DFT (PBEsol) predicts that Si-site In in C2 Hf1 Si1 (R3m, No. 160) (14.3% In) (remark: doubtful) has a net magnetic moment of the simulation cell (spin only) of 0.333 μ_B and a maximum local spin moment of 0.017 μ_B.

PBE+D4 gives the neutral H interstitial in hexagonal ZnS (under -0.5% of biaxial strain in the (0001) plane, 36-atom cell) (remark: doubtful: the moment doesn't fit the electron count, so bands are partly filled on this k-mesh) a net magnetic moment of the simulation cell (spin only) of 0.750 μ_B and a maximum local spin moment of 0.166 μ_B.

rSCAN gives a neutral N monovacancy (site 1 of 2) in phenacite-type Ge3N4 (28-atom cell) (remark: doubtful) a net magnetic moment of the simulation cell (spin only) of 0.408 μ_B and a maximum local spin moment of 0.057 μ_B.

r2SCAN meta-GGA predicts that Pb substituting for Co in KCoO2 (Cmme) (1 in 8) has a net magnetic moment of the simulation cell (spin only) of 3 μ_B and a maximum local spin moment of 2.572 μ_B.

DFT (PBE) predicts that a neutral Ga monovacancy in Al2 Ga1 In1 O6 (R3, No. 146) (40-atom cell) has a net magnetic moment of the simulation cell (spin only) of 3 μ_B and a maximum local spin moment of 0.421 μ_B.

DFT-LDA gives Mo-site vanadium (site 2 of 2) in Mo1 S2 Se2 W1 (Pm, No. 6) (1 in 4) (remark: doubtful) a net magnetic moment of the simulation cell (spin only) of 0.149 μ_B and a maximum local spin moment of 0.052 μ_B.

DFT (PBEsol) gives a neutral Sr vacancy in fluorite-type SrCl2 (Fm-3m) (24-atom cell) (remark: doubtful: the moment doesn't fit the electron count, so bands are partly filled on this k-mesh) a net magnetic moment of the simulation cell (spin only) of 1.344 μ_B and a maximum local spin moment of 0.112 μ_B.

r2SCAN meta-GGA gives a neutral Mg vacancy (site 6 of 8) in MgS (P3m1) (64-atom cell) a net magnetic moment of the simulation cell (spin only) of 2 μ_B and a maximum local spin moment of 0.411 μ_B.

AM05 gives a neutral P interstitial in CdP2 (Pna21) (24-atom cell) (remark: doubtful) a net magnetic moment of the simulation cell (spin only) of 0.333 μ_B and a maximum local spin moment of 0.047 μ_B.

LAK predicts that a neutral Nb self-interstitial in Ag1 Li1 Nb1 O6 Ta1 (C2, No. 5) (30-atom cell) has a net magnetic moment of the simulation cell (spin only) of 1 μ_B and a maximum local spin moment of 0.646 μ_B.

r2SCAN meta-GGA gives Cu substituting for Mg in MgO (Fm-3m) (1 in 16) a net magnetic moment of the simulation cell (spin only) of 0.999 μ_B and a maximum local spin moment of 0.644 μ_B.

r2SCAN meta-GGA gives a neutral Sb monovacancy (site 5 of 6) in S1 Sb2 Te2 (P3m1, No. 156) (45-atom cell) (remark: doubtful) a net magnetic moment of the simulation cell (spin only) of 0.007 μ_B and a maximum local spin moment of 0.000 μ_B.

DFT (PBEsol) gives a neutral Fe monovacancy in Fe1 K1 Se2 (C2/c, No. 15) (32-atom cell) a net magnetic moment of the simulation cell (spin only) of 2 μ_B and a maximum local spin moment of 2.692 μ_B.

AM05 predicts that Al-site Pb in Al1 Cd1 In1 O4 (R3m, No. 160) (1 in 4) (remark: doubtful) has a net magnetic moment of the simulation cell (spin only) of 0.009 μ_B and a maximum local spin moment of 0.002 μ_B.

DFT (PBE) predicts that O-site F (site 5 of 6) in Hf1 O8 Ti3 (Amm2, No. 38) (12.5% F) (remark: doubtful: it relaxed to a cell whose proportions differ from the given one's by over 8%) has a net magnetic moment of the simulation cell (spin only) of 1 μ_B and a maximum local spin moment of 0.525 μ_B.

PBE+D3(BJ) predicts that a neutral Hg monovacancy in C1 Hg1 O1 Sn1 (R3m, No. 160) (64-atom cell) (remark: doubtful: the moment doesn't fit the electron count, so bands are partly filled on this k-mesh) has a net magnetic moment of the simulation cell (spin only) of 1.164 μ_B and a maximum local spin moment of 0.398 μ_B.